MACE-MPA-0 (machine-learned potential) gives the Be_P defect in orthorhombic Ag3PSe4 (space group Pmn21) (site fraction 1/4) a substitution energy of -0.19 eV.